First-principles data

DFT (r2SCAN) run on cubic dicopper sulfide (Pn-3m, no. 224) finished: crystal density = 4.466 g/cm^3, average nearest-neighbor distance = 2.126 angstrom, lattice parameter a = 4.910 angstrom, mean bond length between the S site and its 4 nearest neighbours = 2.126 angstrom [observed: Cu2S (chalcocite, P21/c): density = 5.8 g/cm³ (specific gravity)]
DFT-PBE run on tetragonal Cu3IrW2Ti2 (I4mm, no. 107) finished: crystal density = 12.03 g/cm^3, average nearest-neighbor distance = 2.613 angstrom, lattice parameter a = 4.504 angstrom, lattice parameter c = 11.52 angstrom, mean bond length between the Ir site and its 14 nearest neighbours = 2.839 angstrom
DFT-PBEsol run on HfZrVN3 (Imm2) finished: crystal density = 9.178 g/cm^3, average nearest-neighbor distance = 1.995 angstrom, lattice parameter a = 3.032 angstrom, lattice constant b = 3.626 angstrom, lattice parameter c = 11.94 angstrom, mean bond length between the V site and its 2 nearest neighbours = 1.813 angstrom
PBE+D3(BJ) run on tetragonal CaCs2H2Cl2 (P4/mmm, no. 123) finished: crystal density = 2.946 g/cm^3, average nearest-neighbor distance = 2.751 angstrom, lattice parameter a = 4.755 angstrom, lattice parameter c = 9.446 angstrom, mean bond length between the Cs site and its 8 nearest neighbours = 3.360 angstrom